First-principles data

formula  symmetry  method  absorption cross section per unit volume of a small sphere in water from 400 to 700 nm [μm²/μm³]  absorption cross section per unit volume of a small sphere in water from 700 to 1350 nm [μm²/μm³]
C36 TaZn2  P63/mmc  r²SCAN  16  4.3
P₂Rh₂Sc  I4/mmm, tetragonal  r²SCAN  18  4.5
Au₄Ca₂SnZn₃  P-4m2, tetragonal  r²SCAN  23  3.4
Au₂Cu₄Pt₃  C2/m, monoclinic  r²SCAN  19  4.0
FeMnSi  P-62m, hexagonal  r²SCAN  14  3.8
Au₄Y₃Zn₇  C2/m, monoclinic  r²SCAN  20  4.1
V6MnFe  P4/mmm  r²SCAN  9.5  3.9
Hf₃N₈TiZr₃  R-3m, rhombohedral  r²SCAN  32  7.7
BaLa₂Mg₃  P4/mmm, tetragonal  r²SCAN  24  6.3
La₂Mg₃Sr  P4/mmm, tetragonal  r²SCAN  24  6.1
Al₃Hf₂NiRh₂Ti  Amm2, orthorhombic  r²SCAN  12  3.9
AuBa₂CuSb₂  P-6m2, hexagonal  r2SCAN+rVV10  15  1.5
Ge₃La₃Pt₈  C2/m, monoclinic  r²SCAN  15  5.4
Ba₂CuSn₃  Fmmm, orthorhombic  r²SCAN  14  4.4
BiPtTe  P3m1  r2SCAN+rVV10  13  5.3
Ge₂La₃Pt₄  C2/m, monoclinic  r²SCAN  19  5.8
GaPdSn  F-43m, cubic  r²SCAN  11  5.8
Ge₂Pd₄Sr₃  C2/m, monoclinic  r²SCAN  26  7.0
Ag₂Ge₂Sm  I4/mmm, tetragonal  r²SCAN  17  6.4
Ca₄Cu  C2/m, monoclinic  r²SCAN  73  4.6
CaSrZn₄  Imm2, orthorhombic  r²SCAN  21  5.7
Al₂Rh₅Si  Pbam, orthorhombic  r²SCAN  13  3.9
Al₄GaNi  I4₁/amd, tetragonal  r²SCAN  5.8  8.7
VCrMnGa  F-43m  r²SCAN  10  3.4